PBEsol gives a perovskite cell of 4 SrTiO3 units with 1 of its titanium atoms replaced by zirconium (epitaxial (111) film, misfit strain -2%, P1 symmetry, a ≤ b ≤ c in pseudocubic notation) (remark: the same calculation in PBEsol on the r2SCAN+rVV10 structure missed its lab check; for one orientation of the dopants) an ε_∞ along a of 5.72, a b-axis optical permittivity of 5.76 and a clamped-ion dielectric constant in the c direction of 5.61.
PBEsol on r2SCAN+rVV10 geometries predicts that perovskite-phase LaAlO3 ((001) film at +1% biaxial strain, space group Imma, pseudocubic axes a ≤ b) (remark: this method missed its lab check) has an ε_∞ along a of 4.83, a b-axis optical permittivity of 4.83 and a clamped-ion dielectric constant in the c direction of 4.75.
LDA predicts that a coherent rutile TiO2/SiO2 multilayer with periodic (001) stacking (period of 3 + 1 cation planes, relaxed to zero stress, Amm2 symmetry, axes referred to ideal rutile with a ≤ b) (remark: the same calculation in PBEsol on the r2SCAN+rVV10 structure missed its lab check) has an ε_∞ along a of 6.21, a b-axis optical permittivity of 6.21 and a clamped-ion dielectric constant in the c direction of 7.46.
LDA predicts that rutile-phase TiO2 containing 1 Ca and 2 Ta in place of Ti atoms per 8 formula units (lowest-energy arrangement identified, zero stress, space group Cm (No. 8), axes of the ideal rutile cell with a ≤ b) (remark: the same calculation in PBEsol on the r2SCAN+rVV10 structure missed its lab check) has an ε_∞ along a of 6.15, a b-axis optical permittivity of 6.15 and a clamped-ion dielectric constant in the c direction of 6.82.
LDA predicts that the layered Ruddlesden-Popper perovskite Ba3Zr2O7 ((001) film at -2% biaxial strain, space group Ccce, the ideal Ruddlesden-Popper cell's axes a ≤ b) (remark: the same calculation in PBEsol on the r2SCAN+rVV10 structure missed its lab check) has an ε_∞ along a of 4.68, a b-axis optical permittivity of 4.68 and a clamped-ion dielectric constant in the c direction of 4.73.
PBEsol predicts that MgO (halite structure) ((001) thin film with in-plane lattice fixed to that of VN, I4/mmm structure, pseudocubic frame with a ≤ b) (remark: the same calculation in PBEsol on the r2SCAN+rVV10 structure missed its lab check) has an ε_∞ along a of 3.08, a b-axis optical permittivity of 3.08 and a clamped-ion dielectric constant in the c direction of 3.21.
LDA gives rutile-phase TiO2 containing 1 Al and 1 Ta in place of Ti atoms per 8 formula units (film orientation: (001), biaxial strain: -2%, space group: Cm, configuration: lowest in energy found, axes: ideal rutile cell with a ≤ b) (remark: the same calculation in PBEsol on the r2SCAN+rVV10 structure missed its lab check) an ε_∞ along a of 6.74, a b-axis optical permittivity of 6.74 and a clamped-ion dielectric constant in the c direction of 7.53.
PBEsol predicts that a rutile TiO2 supercell (8 formula units) with 1 Sn substituting for Ti (P1 phase, (001) thin film with +2% in-plane biaxial strain, axes as in undistorted rutile, a ≤ b) (remark: the same calculation in PBEsol on the r2SCAN+rVV10 structure missed its lab check) has an ε_∞ along a of 6.28, a b-axis optical permittivity of 6.30 and a clamped-ion dielectric constant in the c direction of 7.84.
LDA gives Y-substituted rutile TiO2 (8-f.u. supercell, 2 Y_Ti, 1 oxygen vacancy) (most stable configuration found, (101)-oriented film pseudomorphic on MoO2, P1 symmetry, axes of the ideal rutile cell) (remark: the same calculation in PBEsol on the r2SCAN+rVV10 structure missed its lab check) an ε_∞ along a of 5.28, a b-axis optical permittivity of 5.49 and a clamped-ion dielectric constant in the c direction of 5.98.
PBEsol gives perovskite-phase CaTiO3 (relaxed to zero stress, Pnma symmetry, referred to the pseudocubic cell with a ≤ b ≤ c) (remark: the same calculation in PBEsol on the r2SCAN+rVV10 structure missed its lab check; its symmetry isn't settled) an ε_∞ along a of 6.29, a b-axis optical permittivity of 6.32 and a clamped-ion dielectric constant in the c direction of 6.32.
PBEsol on r2SCAN+rVV10 geometries gives Mg-substituted rutile TiO2 (8-f.u. supercell, 1 Mg_Ti, 1 oxygen vacancy) (film orientation: (001), biaxial strain: -2%, space group: Cm, configuration: lowest in energy found, axes: ideal rutile cell with a ≤ b) (remark: this method missed its lab check) an ε_∞ along a of 6.22, a b-axis optical permittivity of 6.22 and a clamped-ion dielectric constant in the c direction of 6.87.
PBEsol predicts that SrO (halite structure) (stress-free, space group Fm-3m, pseudocubic axes a ≤ b ≤ c) (remark: the same calculation in PBEsol on the r2SCAN+rVV10 structure missed its lab check) has an ε_∞ along a of 3.87, a b-axis optical permittivity of 3.87 and a clamped-ion dielectric constant in the c direction of 3.87.
PBEsol on r2SCAN+rVV10 geometries gives the rutile polymorph of TiO2 ((100) film at +3% biaxial strain, space group Pnn2, the ideal rutile cell's axes) (remark: this method missed its lab check) an ε_∞ along a of 7.11, a b-axis optical permittivity of 7.60 and a clamped-ion dielectric constant in the c direction of 8.28.
PBEsol on r2SCAN+rVV10 geometries gives a perovskite cell of 8 SrTiO3 units with 5 of its strontium atoms replaced by calcium (single SQS realization in space group Pm, no external stress, a ≤ b ≤ c in the pseudocubic frame) (remark: this method missed its lab check) an ε_∞ along a of 6.24, a b-axis optical permittivity of 6.09 and a clamped-ion dielectric constant in the c direction of 6.17.
PBEsol on r2SCAN+rVV10 geometries predicts that (Y, Ta) co-doped SrHfO3 perovskite (1 Y and 1 Ta on Hf sites per 8 f.u.) (zero-stress geometry in P-1, lowest-energy atomic arrangement found, axes chosen so that a_pc ≤ b_pc ≤ c_pc) (remark: this method missed its lab check) has an ε_∞ along a of 4.44, a b-axis optical permittivity of 4.46 and a clamped-ion dielectric constant in the c direction of 4.47.
PBEsol on r2SCAN+rVV10 geometries gives a cell of 16 MgO formula units in the NaCl structure with 4 Be substituting for Mg ((001)-oriented film, +2% biaxial epitaxial strain, one SQS supercell, P1 symmetry, a_pc ≤ b_pc) (remark: this method missed its lab check) an ε_∞ along a of 3.19, a b-axis optical permittivity of 3.20 and a clamped-ion dielectric constant in the c direction of 3.15.
PBEsol on r2SCAN+rVV10 geometries gives rutile TiO2 with 1 Ga for Ti and 1 interstitial H in 8 formula units (lowest arrangement found, stress-free, space group P1, the ideal rutile cell's axes a ≤ b) (remark: this method missed its lab check) an ε_∞ along a of 6.55, a b-axis optical permittivity of 6.61 and a clamped-ion dielectric constant in the c direction of 7.64.
PBEsol on r2SCAN+rVV10 geometries predicts that the anatase polymorph of TiO2 doped substitutionally with 1 La (for Ti) and interstitially with 1 H per 8 formula units (relaxed to zero stress, lowest-energy configuration sampled, SG P1, axes as in ideal anatase, a ≤ b) (remark: this method missed its lab check) has an ε_∞ along a of 6.27, a b-axis optical permittivity of 5.88 and a clamped-ion dielectric constant in the c direction of 5.74.
PBEsol gives Mg-substituted rutile TiO2 (8-f.u. supercell, 1 Mg_Ti, 1 oxygen vacancy) ((110) layer lattice-matched by strain to MoO2, lowest in energy of the arrangements tried, space group P1, parent rutile cell axes with a ≤ b) (remark: the same calculation in PBEsol on the r2SCAN+rVV10 structure missed its lab check; for one orientation of the dopants) an ε_∞ along a of 5.47, a b-axis optical permittivity of 5.45 and a clamped-ion dielectric constant in the c direction of 6.55.
LDA predicts that a rutile TiO2 supercell (8 formula units) with 1 Ge substituting for Ti ((110) film coherently strained to IrO2, space group Cm, axes of the ideal rutile cell with a ≤ b) (remark: the same calculation in PBEsol on the r2SCAN+rVV10 structure missed its lab check; for one orientation of the dopants) has an ε_∞ along a of 7.18, a b-axis optical permittivity of 7.18 and a clamped-ion dielectric constant in the c direction of 7.58.
PBEsol on r2SCAN+rVV10 geometries gives TiO2 (anatase, 16 f.u.) with Ti partially replaced by 1 Ba and 2 Ta (relaxed to zero stress, lowest-energy configuration sampled, SG P1, axes as in ideal anatase, a ≤ b) (remark: this method missed its lab check) an ε_∞ along a of 6.07, a b-axis optical permittivity of 6.10 and a clamped-ion dielectric constant in the c direction of 5.52.
LDA gives anatase TiO2 with 1 Al for Ti and 1 P for Ti in 8 formula units (lowest arrangement found, stress-free, space group P1, the ideal anatase cell's axes a ≤ b) (remark: the same calculation in PBEsol on the r2SCAN+rVV10 structure missed its lab check) an ε_∞ along a of 5.77, a b-axis optical permittivity of 5.37 and a clamped-ion dielectric constant in the c direction of 5.19.
PBEsol on r2SCAN+rVV10 geometries predicts that rutile-phase TiO2 containing 1 Al and 1 Ta in place of Ti atoms per 8 formula units (most stable configuration found, (101)-oriented film pseudomorphic on MoO2, P1 symmetry, axes of the ideal rutile cell) (remark: this method missed its lab check; for one orientation of the dopants) has an ε_∞ along a of 5.76, a b-axis optical permittivity of 5.97 and a clamped-ion dielectric constant in the c direction of 7.30.
PBEsol predicts that Al-substituted rutile TiO2 (8-f.u. supercell, 2 Al_Ti, 1 oxygen vacancy) (film orientation: (001), biaxial strain: -2%, space group: Cm, configuration: lowest in energy found, axes: ideal rutile cell with a ≤ b) (remark: the same calculation in PBEsol on the r2SCAN+rVV10 structure missed its lab check) has an ε_∞ along a of 5.66, a b-axis optical permittivity of 5.66 and a clamped-ion dielectric constant in the c direction of 6.50.